DFT-HSE06 predicts that a single tin atom adsorbed on a suspended GaS monolayer (remark: such values missed their lab check) has a double donor level (+1/+2) above E$_{v}$ of 0.38 eV, a double donor level (+1/+2) below E$_{c}$ of 2.86 eV, a vacuum-aligned ε(+2/+1) of -6.40 eV, a donor level (0/+1) above E$_{v}$ of 1.91 eV, a donor level (0/+1) below E$_{c}$ of 1.32 eV and a vacuum-aligned ε(+1/0) of -4.86 eV.

RPBE//rev-vdW-DF2 predicts that the surface step AlH(CH$_{3}$)$_{2}$Cl* + Rh(CO)$_{2}$* → Al(CH$_{3}$)$_{2}$Cl* + RhH(CO)$_{2}$* on the Al/Rh-terminated (110) face of RhAl (remark: this method puts whole depositions too far uphill; a bond is so stretched that an adsorbate may be little more than its pieces) has a surface reaction energy ΔE, each adsorbate in its own cell of 0.28 eV.

r2SCAN on PBEsol geometries gives substitutional Al on the Ir site at the 1/2⟨110⟩ edge dislocation in Ir (space group Fm$\bar{3}$m, No. 225) (b = 1/2⟨110⟩, line direction ⟨112⟩, slip plane (111), defect spacing of 9.4 Å along the line) (remark: this method missed its lab check in other metals) a dislocation binding energy E$_{b}$ (E$_{b}$ > 0 means attraction) of 0.48 eV.

B3LYP-D4/C-PCM gives the second transition state in the aqueous cleavage of the Si-O bond of SiF3-OSi(OH)3 (a cluster model of SiO2) by OH⁻ with N(CH3)4⁺ (3 further explicit waters, etchant at 1 mol/L, its parts already together, associative path; at this point: Si-O forms) a d(Si–O) for the bond to the leaving group of 1.696 angstrom, an imaginary frequency magnitude of 82 cm⁻¹, a forming Si–O bond distance of 3.011 angstrom and an angle between the incoming and leaving groups at the reaction center of 83 deg.

DD-r2SCAN gives titanium replacing indium (TiIn) in bixbyite In$_{2}$O$_{3}$ (lowest-energy configuration for each charge state) (remark: not checked against measurements) a lowest eigenvalue of the elastic dipole tensor in charge state +1, with the Fermi level at the VBM (positive for lattice expansion) of -9.0 eV, an intermediate principal value of the elastic dipole tensor (positive = expansive) for charge state +1, Fermi level at the VBM of -8.4 eV and a P$_{1}$ in the +1 charge state for E$_{F}$ = E$_{v}$ (elastic dipole principal values ordered P$_{1}$ ≥ P$_{2}$ ≥ P$_{3}$, positive for dilatation of the crystal) of -8.3 eV.

DFT-PBEsol predicts that the clean TaC(100) surface with an adsorbed Ag_3 cluster (most favorable adsorption geometry found, cluster unreacted with the surface) (remark: the same calculation in r2SCAN+rVV10 missed its lab check) has an energy gain per atom on clustering of isolated adatoms (positive if clustering is favorable) of 0.45 eV, an E_(N−1) + E$_{1}$ − E$_{N}$ (adsorbed clusters and isolated adatom) of 0.81 eV, a formation energy per metal atom (reference: bulk metal) of 0.82 eV and an average binding energy per atom of the supported cluster, free-atom reference (positive = bound) of 2.27 eV.

r2SCAN+rVV10//rev-vdW-DF2 predicts that an adlayer of atomic N on Si-terminated TiSi(210) (axes b < c < a) (0.97 nm² cell) (remark: not checked against measurements; the surface itself rearranges; lies above a mixture of thinner and denser layers in rev-vdW-DF2; may be too high, as it was run without spin; may be far too high, as forms that rebuild the surface were set aside) has a mean formation energy per adsorbate at 12.3 per nm², against N$_{2}$(g) of -1.05 eV.

r2SCAN+SOC predicts that YNi2Si2 (space group I4/mmm) (r2SCAN structure) has a resistivity–mean free path product for transport along a, constant-λ approximation of 11.7 ×10⁻¹⁶ Ω m², a ρ₀λ product along c (constant mean free path approximation) of 8.49 ×10⁻¹⁶ Ω m² and a ρ×λ figure of merit (constant mean free path, from the isotropic average of the conductivity tensor) of 10.4 ×10⁻¹⁶ Ω m².

r2SCAN on r2SCAN+rVV10 geometries gives a C atom (bonded to 3 H and C) of intact adsorbed EtSH on bare InP (110) substrate (θ = 0.68 nm⁻²) a ground-state q$_{Bader}$(C) of 0.01 e, an atoms-in-molecules (AIM) charge on C with the core vacancy present and its charge counted of -1.12 e and a ΔN$_{Bader}$ of the adsorbate (core-hole state minus ground state, overestimates charge transfer) of 0.16.

DFT-r2SCAN gives O inserted interstitially at a Σ3 symmetric tilt grain boundary in BCC W (boundary plane (111), tilt axis [1$\bar{1}$0]) (1 O per 0.17 nm² of GB, tension ⊥ GB, 0 K, fixed lateral cell, 30-site bicrystal, min. lateral size 4.5 Å, GB–GB distance 14 Å, ε = 0 at the clean bicrystal's length) a distance between the O-W neighbours that the load stretches most (at the highest stress) of 2.91 Å, a radius of the largest void, to the nearest nucleus (at the highest stress) of 2.1 Å and a largest lateral slip between neighbouring atoms (at the highest stress) of 0.4 Å.

r2SCAN+rVV10 gives EtOH adsorbed on Si0.5Ge0.5(100)-(2×1), with one Cl on each dimer atom (molecular adsorbate, areal density 0.82 nm⁻²) (remark: one random arrangement of the alloy) a closest H···Cl hydrogen-bonding contact, adsorbate O-H as donor of 2.38 angstrom, a largest change in carbon-oxygen bond length on adsorption of 0.014 angstrom and a largest change in carbon-hydrogen bond length on adsorption of -0.010 angstrom.

rev-vdW-DF2 predicts that TaBr$_{3}$ adsorbed on the (10$\bar{1}$2) facet of TaSi$_{2}$ with Si as the terminating layer (remark: the surface itself rearranges) has a vibrational zero-point energy change accompanying adsorption of 0.03 eV, a net QTAIM charge on the adsorbate of -0.22 e, a Δφ on adsorption at 1.53 nm² per adsorbate of 0.18 eV and a highest-frequency harmonic mode of the adsorbate of 220 cm⁻¹.

ωB97M-V//r2SCAN+rVV10 gives the reaction N-H* + N-SiH3* → (N)2SiH2* + H2 (later ligand exchange; following N-H* + SiH3(NiPr2) → N-SiH3* + HNiPr2; the grafted Si is bonded to one NH of the surface) on beta-Si$_{3}$N$_{4}$ (0001) surface, 6.0 NH$_{2}$/nm² + 6.0 NH/nm² (cell cross-section 1.50 nm² parallel to the surface) (remark: not checked against measurements) an energy of reaction to the separated products of 0.02 eV, a reaction energy with products still adsorbed of -0.06 eV and a desorption energy of the gaseous product of 0.08 eV.

r2SCAN with half a core hole predicts that an O atom (neighbours Zn at 1.95 Å (which has 4 O), Zn at 2.00 Å (4 O), Zn at 2.02 Å (4 O), Zn at 2.12 Å (3 O); 3.7 Å from the defect) at an O vacancy (charge 0; the missing O was bonded to 2 In and 2 Zn; nearest metals In at 1.4 Å, Zn at 2.1 Å, In at 2.7 Å, Zn at 3.2 Å and Zn at 3.3 Å) in amorphous indium zinc oxide with an atomic In:Zn ratio of 1:3 (broadening of 1 eV, energy axis shifted so the ZnO peak matches experiment) (remark: not checked against measurements; a learned potential made the glass; includes a lasting rearrangement of the glass) has an O K-edge absorption cross section at the 1st of 2 peaks of 1.05 Mb and an oxygen K-edge photoabsorption cross section at peak 2 of 2 of 1.22 Mb.

PBEsol + Landauer transport predicts that asymmetric coincidence-site-lattice GB in bcc Mo, Σ = 75, 52.2°, (3 $\bar{4}$ 0)/(2 $\bar{1}$1 10), with N interstitial (number 18 of 147 candidate sites, most stable first, ranked by a machine-learned force field, solute areal density 0.67 nm⁻²) (remark: the same calculation in r2SCAN missed its lab check on pure metals' clean boundaries) has a solute-induced increase in specific grain boundary resistance of 0.034 fΩ m², a RA of 0.940 fΩ m², a mean electron reflectivity seen from the (3 $\bar{4}$ 0) grain of 53.7 %, a mean electron reflectivity seen from the (2 $\bar{1}$1 10) grain of 53.0 % and a Landauer conductance divided by cross-sectional area of 0.5674 ×10¹⁵ S/m².

HSE06 on r2SCAN geometries predicts that a Zn atom (bonded to 3 O and 1 H; to 4 O without the defect; 1.72 Å from the defect) at an O vacancy holding one H (charge -1; as H on metal; the missing O was bonded to 2 In and 2 Zn; nearest metals Zn at 1.7 Å, Zn at 1.9 Å, In at 2.7 Å, In at 2.7 Å and Ga at 3.2 Å) in amorphous InGaZnO4 (cooled at 270 K/ps) (remark: such values missed their lab check; a learned potential made the glass; metals trap two of the electrons, and in HSE06 such forms are almost never as stable as charge +1; includes a lasting rearrangement of the glass) has a ⁶⁷Zn quadrupole coupling constant (C_Q) of 28.6 MHz.

LC-ωPBE-D3(BJ)/SMD//B3LYP-D4 gives the solution-phase reaction H$_{2}$O + Ge(OH)$_{3}$(GeH$_{3}$) → GeH$_{4}$ + Ge(OH)$_{4}$ (solvent: water) (1 M in pure H2O, no dissociation, no explicit solvent waters) (remark: checked against only a few measurements) a Gibbs free energy of reaction at 25 °C of -8.6 kJ/mol.

LAK on r2SCAN geometries gives an O atom (bonded to 3 In; 2.28 Å from the defect) at interstitial H (charge -1; as H on metal; nearest metals Zn at 1.7 Å, Zn at 1.7 Å, In at 2.7 Å, In at 3.0 Å and Zn at 3.0 Å) in amorphous indium zinc oxide with an atomic In:Zn ratio of 1:5 (remark: such values missed their lab check; a learned potential made the glass; usually not the lowest form at this charge) an oxygen-17 quadrupolar coupling C_Q of 4.19 MHz.

ωB97M-V//ωB97X-D3(BJ) gives gaseous Fe(CO)2(NO)2 (name: dicarbonyldinitrosyliron) (remark: not checked against measurements; spin-contaminated) a vertical ionization potential of 8.70 eV, an adiabatic IP of 7.58 eV, a vertical first electron affinity of 0.83 eV and an EA (adiabatic) of 1.64 eV.

r2SCAN on r2SCAN+rVV10 geometries gives intact adsorbed dicobalt hexacarbonyl tert-butylacetylene on am-SiO$_{2}$ with a surface concentration of 4.1 Si-CH$_{3}$ moieties per nm² (θ = 0.69 nm⁻²) (remark: one small patch, and a learned potential made the glass) a vacuum level (VL) shift due to the adsorbate, referenced to the adsorbate-free surface of 0.44 eV.

transition-state theory on ωB97M-V//r2SCAN+rVV10 predicts that the reaction Si-H* + SiH4 → Si-SiH3* + H2 on H-passivated Si(110) with a single H bonded to every outermost Si atom (1.25 nm² supercell, gas pressure 10 Pa) (remark: not checked against measurements) has a log10 k$_{des}$ (k$_{des}$ in s⁻¹) for the gaseous product at 250 °C of 11.7.

DFT-r2SCAN gives Co solute at the Σ13(510)[001] symmetric tilt grain boundary of fcc Cu (occupying Cu lattice sites, 1.02 solutes per nm²) a shortest Co–Cu interatomic distance of 2.58 angstrom and an increase in normal expansion over the pure, solute-free grain boundary of -0.01 angstrom.

r2SCAN+rVV10 predicts that the reaction Si-O + HBr → Si-Br + H-O of one molecule with one Si-O bond in Si$_{32}$C$_{16}$O$_{48}$H$_{32}$ supercell representing OSG (SiCOH) with one CH$_{2}$ bridge per three oxygen bridges (at one 1.62 Å bond picked for a low product, with the attacked Si bonded to 4 O, and the leaving O to 2 Si at an angle of 131° to the bond, at the transition state) (remark: the glass is a bond-switching model; the highest of 2 saddles) has a Si···O separation of the attacked centre and the leaving atom of 1.77 angstrom, a separation between the Si under attack and the incoming molecule's Br of 2.62 angstrom, an interatomic distance between the reacting molecule's Br and the migrating H of 3.28 angstrom and a distance between the leaving O and the transferred H of 1.00 angstrom.

ωB97M-V//ωB97X-D3(BJ) predicts that gaseous AlF2Cl (name: chlorodifluoroaluminium) has a cation energy change on optimisation from the neutral molecule's geometry of -0.61 eV and an energy change on structural relaxation of the anion after vertical electron attachment of -0.86 eV.